## NaScCr2O8·2H2O in C2/c, no. 15
r²SCAN results
electrons per atom (filled shells, Sc 3d): 1.1
band centre from the valence band top (filled shells, Sc 3d): -2.84 eV
electrons per atom (filled shells, Cr 3d): 3.9
band centre from the valence band top (filled shells, Cr 3d): -3.45 eV
electrons per atom (filled shells, O 2p): 4.8
band centre from the valence band top (filled shells, O 2p): -2.12 eV

## C36H12F4N4 in P-1, no. 2
r2SCAN+rVV10 results
electrons per atom (filled shells, F 2p): 5.0
band centre from the valence band top (filled shells, F 2p): -7.07 eV

## Zr2AgGa3 in Cm, no. 8
r²SCAN results
electrons per atom (filled shells, Zr 4d): 3.1
band centre from the Fermi level (filled shells, Zr 4d): -1.89 eV
electrons per atom (filled shells, Ag 4d): 9.6
band centre from the Fermi level (filled shells, Ag 4d): -5.70 eV
electrons per atom (filled shells, Ga 4s): 1.0
band centre from the Fermi level (filled shells, Ga 4s): -7.19 eV

## chalcopyrite magnesium germanium phosphide
r²SCAN results
electrons per atom (filled shells, Ge 4s): 1.3
band centre from the valence band top (filled shells, Ge 4s): -9.64 eV
electrons per atom (filled shells, Ge 4p): 2.4
electrons per atom (filled shells, P 3p): 4.1
band centre from the valence band top (filled shells, P 3p): -2.31 eV

## Ba2SiSe2S2 in P2_1/m, no. 11
r2SCAN+rVV10 results
electrons per atom (filled shells, Ba 5p): 6.0
band centre from the valence band top (filled shells, Ba 5p): -12.04 eV
electrons per atom (filled shells, Si 3p): 2.3
electrons per atom (filled shells, Se 4p): 5.0
band centre from the valence band top (filled shells, Se 4p): -1.46 eV
electrons per atom (filled shells, S 3p): 5.0

## Fe4Co8Al3Si in R-3m
r²SCAN results
electrons per atom (filled shells, Si 3p): 3.3
band centre from the Fermi level (filled shells, Si 3p): -4.78 eV

## La6Ge2AsSe3 in C2/m, no. 12
r2SCAN+rVV10 results
electrons per atom (filled shells, La 5d): 1.9
electrons per atom (filled shells, La 4f): 0.2
band centre from the Fermi level (filled shells, La 4f): -1.92 eV
electrons per atom (filled shells, Ge 4s): 1.3
band centre from the Fermi level (filled shells, Ge 4s): -7.48 eV
electrons per atom (filled shells, Ge 4p): 3.0

## Ba3In2PuO9 in P-3m1, no. 164
r2SCAN+U results
electrons per atom (filled shells, Ba 5p): 5.9
band centre from the valence band top (filled shells, Ba 5p): -11.09 eV
electrons per atom (filled shells, In 5s): 0.6
band centre from the valence band top (filled shells, In 5s): -5.19 eV
electrons per atom (filled shells, In 5p): 0.8
band centre from the valence band top (filled shells, In 5p): -3.27 eV

## Na2HgCdF6 in P2_1/c, no. 14
r²SCAN results
electrons per atom (filled shells, Hg 5d): 9.9
band centre from the valence band top (filled shells, Hg 5d): -3.94 eV
electrons per atom (filled shells, Cd 4d): 9.9
band centre from the valence band top (filled shells, Cd 4d): -5.43 eV
electrons per atom (filled shells, F 2p): 5.8
band centre from the valence band top (filled shells, F 2p): -2.33 eV

## MgVRhIr in F-43m
r²SCAN results
electrons per atom (filled shells, V 3d): 3.8
band centre from the Fermi level (filled shells, V 3d): -2.68 eV
electrons per atom (filled shells, Rh 4d): 8.5
band centre from the Fermi level (filled shells, Rh 4d): -3.27 eV
electrons per atom (filled shells, Ir 5d): 8.2
band centre from the Fermi level (filled shells, Ir 5d): -3.55 eV

## CsC2AsH6Se2 in C2/c
r²SCAN results
electrons per atom (filled shells, H 1s): 0.6
band centre from the valence band top (filled shells, H 1s): -5.59 eV
electrons per atom (filled shells, Se 4p): 4.8
band centre from the valence band top (filled shells, Se 4p): -0.91 eV

## La6CoIrSn2 in C2/m, no. 12
r²SCAN results
electrons per atom (filled shells, La 5d): 2.1
band centre from the Fermi level (filled shells, La 5d): -2.03 eV
electrons per atom (filled shells, La 4f): 0.2
band centre from the Fermi level (filled shells, La 4f): -1.68 eV
electrons per atom (filled shells, Co 3d): 7.9
band centre from the Fermi level (filled shells, Co 3d): -2.10 eV

## La2Zn4Ge3Si in P-4m2, no. 115
r²SCAN results
electrons per atom (filled shells, Ge 4s): 1.6
band centre from the Fermi level (filled shells, Ge 4s): -9.22 eV
electrons per atom (filled shells, Ge 4p): 3.5
band centre from the Fermi level (filled shells, Ge 4p): -3.45 eV
electrons per atom (filled shells, Si 3p): 3.2
band centre from the Fermi level (filled shells, Si 3p): -3.52 eV

## TaVIr2 in P4/mmm, no. 123
r²SCAN results
electrons per atom (filled shells, Ta 5d): 4.0
band centre from the Fermi level (filled shells, Ta 5d): -2.93 eV
electrons per atom (filled shells, V 3d): 3.8
band centre from the Fermi level (filled shells, V 3d): -2.52 eV
electrons per atom (filled shells, Ir 5d): 7.9
band centre from the Fermi level (filled shells, Ir 5d): -3.61 eV

## Ag2FeTeO6 in P21/c
r2SCAN+U results
electrons per atom (filled shells, Te 5p): 1.2
band centre from the Fermi level (filled shells, Te 5p): -6.60 eV
electrons per atom (filled shells, O 2p): 5.1
band centre from the Fermi level (filled shells, O 2p): -3.60 eV

## Ag3Sc3TiSe8 in R-3m
r²SCAN results
electrons per atom (filled shells, Ag 4d): 9.9
band centre from the valence band top (filled shells, Ag 4d): -3.37 eV
electrons per atom (filled shells, Sc 3d): 1.6
electrons per atom (filled shells, Ti 3d): 2.5
band centre from the valence band top (filled shells, Ti 3d): -2.88 eV
electrons per atom (filled shells, Se 4p): 4.8